{"formula": "amorphous Zn-In-O (cation ratio Zn:In = 76:24)", "xc": "r²SCAN+rVV10", "remark": "a learned potential made the glass; this method failed its lab check; its conductivities tend to be low", "Allen-Feldman thermal conductivity at 600 K [W m⁻¹ K⁻¹]": 0.881}
{"formula": "amorphous SiAlOx (Si:Al = 88:12)", "xc": "r²SCAN+rVV10", "remark": "a learned potential made the glass; the cells have voids; this method failed its lab check; its conductivities tend to be low", "Allen-Feldman thermal conductivity at 600 K [W m⁻¹ K⁻¹]": 1.14}
{"formula": "amorphous SiC (atomic ratio Si:C = 5:95, mass density 2.289 g cm⁻³)", "xc": "r²SCAN+rVV10", "remark": "a learned potential made the glass; this method failed its lab check; its conductivities tend to be low", "Allen-Feldman thermal conductivity at 600 K [W m⁻¹ K⁻¹]": 2.41}
{"formula": "amorphous SiAlLaOx (Si:Al:La = 37:33:30)", "xc": "r²SCAN+rVV10", "remark": "a learned potential made the glass; this method failed its lab check; its conductivities tend to be low", "Allen-Feldman thermal conductivity at 100 K [W m⁻¹ K⁻¹]": 0.368, "Allen-Feldman thermal conductivity at 150 K [W m⁻¹ K⁻¹]": 0.504, "Allen-Feldman thermal conductivity at 200 K [W m⁻¹ K⁻¹]": 0.600, "Allen-Feldman thermal conductivity at 250 K [W m⁻¹ K⁻¹]": 0.669, "Allen-Feldman thermal conductivity at 400 K [W m⁻¹ K⁻¹]": 0.786, "Allen-Feldman thermal conductivity at 500 K [W m⁻¹ K⁻¹]": 0.826}
{"formula": "amorphous TiTaOx (Ti:Ta = 83:17)", "xc": "r²SCAN+rVV10", "remark": "a learned potential made the glass; this method failed its lab check; its conductivities tend to be low", "Allen-Feldman thermal conductivity at 600 K [W m⁻¹ K⁻¹]": 1.29}
{"formula": "amorphous HfTaAlOx (Hf:Ta:Al = 77:17:6)", "xc": "r²SCAN+rVV10", "remark": "a learned potential made the glass; this method failed its lab check; its conductivities tend to be low", "Allen-Feldman thermal conductivity at 600 K [W m⁻¹ K⁻¹]": 0.984}
{"formula": "amorphous AlZrOx (Al:Zr = 59:41)", "xc": "r²SCAN+rVV10", "remark": "a learned potential made the glass; this method failed its lab check; its conductivities tend to be low", "Allen-Feldman thermal conductivity at 100 K [W m⁻¹ K⁻¹]": 0.474, "Allen-Feldman thermal conductivity at 150 K [W m⁻¹ K⁻¹]": 0.721, "Allen-Feldman thermal conductivity at 200 K [W m⁻¹ K⁻¹]": 0.910, "Allen-Feldman thermal conductivity at 250 K [W m⁻¹ K⁻¹]": 1.05, "Allen-Feldman thermal conductivity at 400 K [W m⁻¹ K⁻¹]": 1.28, "Allen-Feldman thermal conductivity at 500 K [W m⁻¹ K⁻¹]": 1.36}
{"formula": "amorphous Al87Si13 oxide", "xc": "r²SCAN+rVV10", "remark": "a learned potential made the glass; this method failed its lab check; its conductivities tend to be low", "Allen-Feldman thermal conductivity at 600 K [W m⁻¹ K⁻¹]": 1.74}
{"formula": "amorphous NbSiTiOx (Nb:Si:Ti = 78:15:7)", "xc": "r²SCAN+rVV10", "remark": "a learned potential made the glass; the cells have voids; this method failed its lab check; its conductivities tend to be low", "Allen-Feldman thermal conductivity at 600 K [W m⁻¹ K⁻¹]": 0.838}
{"formula": "amorphous Ga–Ge–Se (15 at.% Ga, 25 at.% Ge and 60 at.% Se)", "xc": "r²SCAN+rVV10", "remark": "a learned potential made the glass; this method failed its lab check; its conductivities tend to be low", "Allen-Feldman thermal conductivity at 600 K [W m⁻¹ K⁻¹]": 0.194}
{"formula": "amorphous SnGaInZnOx (Sn:Ga:In:Zn = 42:29:15:14)", "xc": "r²SCAN+rVV10", "remark": "a learned potential made the glass; this method failed its lab check; its conductivities tend to be low", "Allen-Feldman thermal conductivity at 600 K [W m⁻¹ K⁻¹]": 0.957}
{"formula": "amorphous Ge–As–Te (34 at.% Ge, 28 at.% As and 38 at.% Te)", "xc": "r²SCAN+rVV10", "remark": "a learned potential made the glass; this method failed its lab check; its conductivities tend to be low", "Allen-Feldman thermal conductivity at 600 K [W m⁻¹ K⁻¹]": 0.157}
{"formula": "amorphous zinc indium oxide (Zn₀.₇₁In₀.₂₉O₁.₁₄₅)", "xc": "r²SCAN+rVV10", "remark": "a learned potential made the glass; this method failed its lab check; its conductivities tend to be low", "Allen-Feldman thermal conductivity at 100 K [W m⁻¹ K⁻¹]": 0.467, "Allen-Feldman thermal conductivity at 150 K [W m⁻¹ K⁻¹]": 0.598, "Allen-Feldman thermal conductivity at 200 K [W m⁻¹ K⁻¹]": 0.685, "Allen-Feldman thermal conductivity at 250 K [W m⁻¹ K⁻¹]": 0.744, "Allen-Feldman thermal conductivity at 400 K [W m⁻¹ K⁻¹]": 0.830, "Allen-Feldman thermal conductivity at 500 K [W m⁻¹ K⁻¹]": 0.855}
{"formula": "amorphous Sn5Se95", "xc": "r²SCAN+rVV10", "remark": "a learned potential made the glass; this method failed its lab check; its conductivities tend to be low", "Allen-Feldman thermal conductivity at 100 K [W m⁻¹ K⁻¹]": 0.120, "Allen-Feldman thermal conductivity at 150 K [W m⁻¹ K⁻¹]": 0.125, "Allen-Feldman thermal conductivity at 200 K [W m⁻¹ K⁻¹]": 0.128, "Allen-Feldman thermal conductivity at 250 K [W m⁻¹ K⁻¹]": 0.129, "Allen-Feldman thermal conductivity at 400 K [W m⁻¹ K⁻¹]": 0.130, "Allen-Feldman thermal conductivity at 500 K [W m⁻¹ K⁻¹]": 0.130}
{"formula": "amorphous Sn49In31Al20 oxide", "xc": "r²SCAN+rVV10", "remark": "a learned potential made the glass; this method failed its lab check; its conductivities tend to be low", "Allen-Feldman thermal conductivity at 100 K [W m⁻¹ K⁻¹]": 0.414, "Allen-Feldman thermal conductivity at 150 K [W m⁻¹ K⁻¹]": 0.559, "Allen-Feldman thermal conductivity at 200 K [W m⁻¹ K⁻¹]": 0.662, "Allen-Feldman thermal conductivity at 250 K [W m⁻¹ K⁻¹]": 0.735, "Allen-Feldman thermal conductivity at 400 K [W m⁻¹ K⁻¹]": 0.852, "Allen-Feldman thermal conductivity at 500 K [W m⁻¹ K⁻¹]": 0.888}
{"formula": "amorphous AlSiOx (Al:Si = 89:11)", "xc": "r²SCAN+rVV10", "remark": "a learned potential made the glass; this method failed its lab check; its conductivities tend to be low", "Allen-Feldman thermal conductivity at 600 K [W m⁻¹ K⁻¹]": 1.76}
{"formula": "amorphous Si-Mg-O-N (cation ratio Si:Mg = 87:13, N/(N+O) = 0.8)", "xc": "r²SCAN+rVV10", "remark": "a learned potential made the glass; this method failed its lab check; its conductivities tend to be low", "Allen-Feldman thermal conductivity at 600 K [W m⁻¹ K⁻¹]": 1.66}
{"formula": "amorphous SnMgZnWOx (Sn:Mg:Zn:W = 56:23:16:5)", "xc": "r²SCAN+rVV10", "remark": "a learned potential made the glass; this method failed its lab check; its conductivities tend to be low", "Allen-Feldman thermal conductivity at 100 K [W m⁻¹ K⁻¹]": 0.417, "Allen-Feldman thermal conductivity at 150 K [W m⁻¹ K⁻¹]": 0.564, "Allen-Feldman thermal conductivity at 200 K [W m⁻¹ K⁻¹]": 0.667, "Allen-Feldman thermal conductivity at 250 K [W m⁻¹ K⁻¹]": 0.738, "Allen-Feldman thermal conductivity at 400 K [W m⁻¹ K⁻¹]": 0.851, "Allen-Feldman thermal conductivity at 500 K [W m⁻¹ K⁻¹]": 0.885}
{"formula": "amorphous Hf-Y-O-N (cation ratio Hf:Y = 53:47, N/(N+O) = 0.22)", "xc": "r²SCAN+rVV10", "remark": "a learned potential made the glass; this method failed its lab check; its conductivities tend to be low", "Allen-Feldman thermal conductivity at 600 K [W m⁻¹ K⁻¹]": 0.939}
{"formula": "amorphous Zr54Hf38Lu8 oxide", "xc": "r²SCAN+rVV10", "remark": "a learned potential made the glass; this method failed its lab check; its conductivities tend to be low", "Allen-Feldman thermal conductivity at 600 K [W m⁻¹ K⁻¹]": 1.08}
{"formula": "amorphous Ge–As–Se (32 at.% Ge, 33 at.% As and 35 at.% Se)", "xc": "r²SCAN+rVV10", "remark": "a learned potential made the glass; this method failed its lab check; its conductivities tend to be low", "Allen-Feldman thermal conductivity at 100 K [W m⁻¹ K⁻¹]": 0.163, "Allen-Feldman thermal conductivity at 150 K [W m⁻¹ K⁻¹]": 0.175, "Allen-Feldman thermal conductivity at 200 K [W m⁻¹ K⁻¹]": 0.179, "Allen-Feldman thermal conductivity at 250 K [W m⁻¹ K⁻¹]": 0.182, "Allen-Feldman thermal conductivity at 400 K [W m⁻¹ K⁻¹]": 0.185, "Allen-Feldman thermal conductivity at 500 K [W m⁻¹ K⁻¹]": 0.186}
{"formula": "amorphous GaInZnAlOx (Ga:In:Zn:Al = 67:18:9:6)", "xc": "r²SCAN+rVV10", "remark": "a learned potential made the glass; this method failed its lab check; its conductivities tend to be low", "Allen-Feldman thermal conductivity at 100 K [W m⁻¹ K⁻¹]": 0.459, "Allen-Feldman thermal conductivity at 150 K [W m⁻¹ K⁻¹]": 0.610, "Allen-Feldman thermal conductivity at 200 K [W m⁻¹ K⁻¹]": 0.712, "Allen-Feldman thermal conductivity at 250 K [W m⁻¹ K⁻¹]": 0.783, "Allen-Feldman thermal conductivity at 400 K [W m⁻¹ K⁻¹]": 0.894, "Allen-Feldman thermal conductivity at 500 K [W m⁻¹ K⁻¹]": 0.928}
{"formula": "amorphous Ge25Sb16Se59", "xc": "r²SCAN+rVV10", "remark": "a learned potential made the glass; this method failed its lab check; its conductivities tend to be low", "Allen-Feldman thermal conductivity at 100 K [W m⁻¹ K⁻¹]": 0.142, "Allen-Feldman thermal conductivity at 150 K [W m⁻¹ K⁻¹]": 0.151, "Allen-Feldman thermal conductivity at 200 K [W m⁻¹ K⁻¹]": 0.155, "Allen-Feldman thermal conductivity at 250 K [W m⁻¹ K⁻¹]": 0.157, "Allen-Feldman thermal conductivity at 400 K [W m⁻¹ K⁻¹]": 0.159, "Allen-Feldman thermal conductivity at 500 K [W m⁻¹ K⁻¹]": 0.160}
{"formula": "amorphous As–Te–Se (26 at.% As, 50 at.% Te and 24 at.% Se)", "xc": "r²SCAN+rVV10", "remark": "a learned potential made the glass; this method failed its lab check; its conductivities tend to be low", "Allen-Feldman thermal conductivity at 100 K [W m⁻¹ K⁻¹]": 0.124, "Allen-Feldman thermal conductivity at 150 K [W m⁻¹ K⁻¹]": 0.128, "Allen-Feldman thermal conductivity at 200 K [W m⁻¹ K⁻¹]": 0.130, "Allen-Feldman thermal conductivity at 250 K [W m⁻¹ K⁻¹]": 0.131, "Allen-Feldman thermal conductivity at 400 K [W m⁻¹ K⁻¹]": 0.132, "Allen-Feldman thermal conductivity at 500 K [W m⁻¹ K⁻¹]": 0.132}